{"compound": "ScCrF5", "space_group": "C2/c", "method": "DFT (r2SCAN)", "remark": "the magnetic order is undecided", "net moment [μB per atom]": 0.57}
{"compound": "MnPdF6", "space_group": "Fm-3m", "method": "r²SCAN+U", "net moment [μB per atom]": 0.62}
{"compound": "BaMnBeAs2", "space_group": "P4/nmm", "method": "r²SCAN+rVV10", "net moment [μB per atom]": 0.00}
{"compound": "RbBaBi2O6", "space_group": "Fm-3m", "method": "DFT (r2SCAN)", "net moment [μB per atom]": 0.00}
{"compound": "beta-Ge3N4", "method": "DFT (r2SCAN)", "net moment [μB per atom]": 0.00}
{"compound": "LuCoGeH", "space_group": "P4/nmm", "method": "DFT (r2SCAN)", "net moment [μB per atom]": 0.00}
{"compound": "CrRuSbO6", "space_group": "P42nm", "method": "r²SCAN+U", "net moment [μB per atom]": 0.11}
{"compound": "He2MnMoF6", "space_group": "Fm-3m", "method": "DFT (r2SCAN)", "net moment [μB per atom]": 0.30}
{"compound": "RbAlF4", "space_group": "P-62m", "method": "DFT (r2SCAN)", "net moment [μB per atom]": 0.00}
{"compound": "MgNiH4", "space_group": "Cmcm", "method": "DFT (r2SCAN)", "net moment [μB per atom]": 0.00}
{"compound": "YSnGe", "space_group": "Cmcm", "method": "DFT (r2SCAN)", "net moment [μB per atom]": 0.00}
{"compound": "rock salt TlI", "method": "HSEsol", "net moment [μB per atom]": 0.00}
{"compound": "YBi2O4Cl", "space_group": "P4/mmm", "method": "r²SCANh", "net moment [μB per atom]": 0.00}
{"compound": "Li2CdGeSe4", "space_group": "I-42m", "method": "DFT (r2SCAN)", "net moment [μB per atom]": 0.00}
{"compound": "BaLuCuS3", "space_group": "Cmcm", "method": "DFT (r2SCAN)", "net moment [μB per atom]": 0.00}
{"compound": "NaBe2N2", "space_group": "I4/mcm", "method": "DFT (r2SCAN)", "net moment [μB per atom]": 0.20}
{"compound": "BaCe2VN5", "space_group": "Immm", "method": "DFT (r2SCAN)", "net moment [μB per atom]": 0.00}
{"compound": "Sr2MnAlO5", "space_group": "Pmc2_1", "method": "DFT (r2SCAN)", "net moment [μB per atom]": 0.00}
{"compound": "Bi2Si2O7", "space_group": "C2/m", "method": "DFT (r2SCAN)", "net moment [μB per atom]": 0.00}
{"compound": "TiCoPdAl", "space_group": "F-43m", "method": "r²SCAN+rVV10", "net moment [μB per atom]": 0.00}
{"compound": "Pt4Sn6Bi3Sb3", "space_group": "R3", "method": "DFT (r2SCAN)", "net moment [μB per atom]": 0.00}
{"compound": "Na2CaSe2", "space_group": "P-3m1", "method": "r²SCAN+rVV10", "net moment [μB per atom]": 0.00}
{"compound": "BaSr3SiI4", "space_group": "C2/m", "method": "DFT (r2SCAN)", "net moment [μB per atom]": 0.00}
{"compound": "V4PdP5", "space_group": "P63/mmc", "method": "DFT (r2SCAN)", "net moment [μB per atom]": 0.00}
{"compound": "NiCrF6", "space_group": "P-31c", "method": "r²SCAN+U", "net moment [μB per atom]": 0.00}
{"compound": "LiFeF4", "space_group": "Cm", "method": "r²SCAN+U", "net moment [μB per atom]": 0.00}
{"compound": "Ba2Sr2Ru2O9", "space_group": "P321", "method": "DFT (r2SCAN)", "net moment [μB per atom]": 0.00}
{"compound": "FeNiB2", "space_group": "Pmc21", "method": "DFT (r2SCAN)", "net moment [μB per atom]": 0.00}
{"compound": "K2CuFeI6", "space_group": "P21/c", "method": "r²SCAN+rVV10", "net moment [μB per atom]": 0.00}
{"compound": "RbZr2F9", "space_group": "P-3m1", "method": "DFT-PBE", "net moment [μB per atom]": 0.00}
{"compound": "Ni2Mn2FeF10", "space_group": "P4_2/mnm", "method": "r²SCAN+U", "net moment [μB per atom]": 0.00}
{"compound": "MgBe2F6", "space_group": "I-42m", "method": "DFT-PBE", "net moment [μB per atom]": 0.00}